According to HSE06 on r2SCAN+rVV10 geometries, antipolar orthorhombic (Pbca) HfO2 with Ce on 12.5% of the cation sites, with the dopants filling adjacent cation planes in turn, normal to the polar phase's a axis (stress-free, Hf28Ce4O64 cell) (remark: not checked against measurements) has a calculated energy band gap (counting any defect levels) of 3.91 eV.
According to transition-state theory on optB88-vdW//r2SCAN+rVV10, PH3 adsorbed on amorphous Al2O3 film surface with an areal OH density of 7.2/nm² (1.11 nm² cell, gas at 10 Pa) (remark: not checked against measurements; includes a surface proton's move; one patch of a glass that a learned potential made; the slab has a lower form) has a log10 θeq of the intact molecule at 250 °C, neglecting reactions of -6.4.
At the HSE06 level, a substitutional Bi impurity at the Hf site (Bi_Hf) in monoclinic hafnium(IV) oxide (#14) (in its lowest form at each charge) (remark: not checked against measurements) shows a trace of the relaxation volume tensor for q = +1, EF at the VBM of 2.9 Å3, a ΔV_rel (q = +1, EF = EC) of 2.9 Å3, a strain derivative of the defect formation energy, dE_f/dε, for biaxial tension in the (001) plane, q = +1, EF at the VBM of 1 meV/% and a slope of defect formation energy vs. tensile strain, uniaxial stress along [100], charge +1, Fermi level at the valence band edge of 21 meV/%.
According to rev-vdW-DF2//r2SCAN+rVV10, a neutral Si atom on Al's site in AlN(10-10) surface without adsorbates (1.23 nm² cell) (remark: r2SCAN+rVV10 missed its lab check) has an E(top layer) − E(layer 6) of -0.88 eV, a segregation energy from the sixth atomic layer to the second atomic layer, negative if favourable of -1.18 eV, an E_seg (layer 6 → layer 3), negative if favorable of -0.38 eV and an E_seg, 6th → 4th layer (negative if favorable) of -0.39 eV.
According to r2SCAN-D4//ωB97X-D3(BJ), gaseous Sn(NMe2)3 (name: tris(dimethylamido)tin) (remark: not checked against measurements) has an IE_v of 6.35 eV, an adiabatic ionisation potential (AIP) of 6.52 eV, an electron affinity at the fixed neutral geometry of 1.29 eV, an EA_ad of 2.06 eV and a vertical photodetachment energy of the anion of 2.26 eV.
According to LAK on r2SCAN geometries, an In atom (bonded to 4 O; 2.13 Å from the defect) at an O vacancy holding one H (charge +1; as H on metal; the missing O was bonded to 2 In and 1 Ga; nearest metals Ga at 1.7 Å, In at 2.1 Å, Zn at 3.3 Å, In at 3.4 Å and In at 3.6 Å) in InGaZnO4 in a low-density amorphous state at 4.75 g/cm³ (remark: such values missed their lab check, which had only other elements; a learned potential made the glass; includes a lasting rearrangement of the glass; the sign means little, as η is near 1) has a ¹¹⁵In C_Q of -376 MHz.
According to scalar-relativistic r2SCAN, a free pair of neutral calcium and mercury atoms (lowest electronic state found, spin-unrestricted) has a ⟨S²⟩ value at R = 0.7 Å of 2.01, a ⟨S²⟩ value at R = 0.8 Å of 2.01, a ⟨S²⟩ value at R = 0.9 Å of 2.02, a ⟨S²⟩ value at R = 1 Å of 2.02, a ⟨S²⟩ value at R = 1.1 Å of 2.01 and a ⟨S²⟩ value at R = 1.2 Å of 2.01.
At the rev-vdW-DF2 level, adsorbed SiBrI3 on silicon-terminated MoSi2(10-11) (hexagonal polymorph) (remark: this method missed its lab check) shows an energy of adsorption (negative = exothermic) of -0.73 eV and an E_f (vs. HBr(g), SiH4(g), HI(g), H2(g)) of -3.47 eV.
At the PBEsol on HSE06 geometries level, an Al–Ni defect pair (Al_Si–Ni_i) in elemental silicon (Si) (charge 0, spin 1/2, about Cs symmetry, nucleus: Si with 4 Si at 2.34 to 2.45 Å and 1 Ni at 2.38 Å, 2.38 Å from the atom with the most spin, mean of 2 alike) shows a Voronoi spin population of the atom of 0.012 electrons.
At the a mean-field microkinetic model on rev-vdW-DF2 (worse than guessing on published processes) level, thermal TaSi2 ALD with the tantalum precursor Ta((CH3)3CN)(N(CH3)2)3 pulsed before the co-reactant SiH3CH3 on silicon-terminated TaSi2(10-12) (doses: 10 Pa for 2 s then 100 Pa for 10 s, with 5 s purges) (remark: this model missed its lab check; growth from the precursor alone may be false; the model has no sink for the precursor's carbon, so any that stays limits growth; saturation is unsure, as dense layers rebuild the surface; no growth of TaSi2, with solid SiC favoured; that may be false, as this functional puts deposition too far uphill; not yet steady) shows a net per-cycle Si growth at 400 °C of 0.030 atoms/nm² and a net per-cycle Ta growth at 400 °C of 0.015 atoms/nm².
At the r2SCAN-D4//ωB97X-D3(BJ) level, gaseous GaF3 (name: gallium trifluoride) (remark: this method's mean absolute error is over its lab check's limit) shows an IE_v of 13.84 eV.
According to r²SCAN, a substitutional Fe impurity at the In site (Fe_In) in bixbyite diindium trioxide (#206) (in its lowest form at each charge) (remark: not checked against measurements) has a trap level Et − Ev (+1/0) of 0.69 eV, a dε(+1/0)/dP, referenced to the VBM of 6 meV/GPa and a pressure coefficient of EC − ε(+1/0) of 28 meV/GPa.